| compound | space group | system | functional | volume [A^3/atom] |
|---|---|---|---|---|
| Cd4Se2STe | #6 | - | LDA | 27.5 |
| Ti4Ni4In2BiSb | I-4 | -1% biaxial strain in the (001) plane | PBEsol | 16.9 |
| Li2AlGaI8 | C2 | - | SevenNet-l3i5 (machine-learned potential) | 44.6 |
| Ti2V4CN5 | P3m1 | - | PBEsol | 8.8 |